First-principles data

rock-salt HfC (space group Fm-3m) was studied in DFT-r2SCAN, where its mean linear expansion coefficient α at 1000 K equals 7.0 10⁻⁶/K and its mean linear expansion coefficient α at 1300 K equals 7.1 10⁻⁶/K. Within DFT-HSE06, Ag2Al2SeS3 (space group C2) is found to have an ε∞ of 5.23, a real part of the refractive index of 2.29, a birefringence of 0.075, a reflectance in the transparent region below the gap of 0.153 and an electronic polarizability volume of 24.6 Å³ per formula unit.